At the HSE06 on r²SCAN geometries level, heavily vanadium-doped SiGe (F-43m, 1.5×10²¹ dopant atoms/cm³ on 6.25% of the silicon sites) (ordered alloy, neutral dopants in a periodic supercell, undoped r2SCAN lattice parameters, without SOC) (remark: not checked against measurements; its carriers are neither clearly free nor bound; the valence band edge is ill-defined) shows a theoretical average energy of the spin-majority V d gap state, referenced to the valence-band maximum of 1.09 eV, a theoretical low-energy edge of the majority-spin vanadium d level in the forbidden gap, referenced to the valence band top of 1.09 eV, a theoretical majority-spin V d gap-level top, E − E_VBM of 1.09 eV, a filling of the majority-spin V d level in the gap of 0.0 % and a V weight of the majority-spin V d level in the band gap of 42 %.